First-principles data

AlN (aluminum nitride), Ti-C pair (Ti$_{Al}$–C$_{N}$), charge -1, spin 1/2, about Cs symmetry, nucleus: N with 3 Al at 1.85 to 1.86 Å and 1 Ti at 2.10 Å, 2.1 Å from the atom with the most spin; PBEsol on HSE06 geometries; a$_{iso}$(¹⁴N) -3.62 MHz; axial part b of the ¹⁴N hyperfine interaction (A∥ = a$_{iso}$ + 2b) 1.40 MHz; ¹⁴N NQCC 0.30 MHz; Voronoi spin population of the atom 0.044 electrons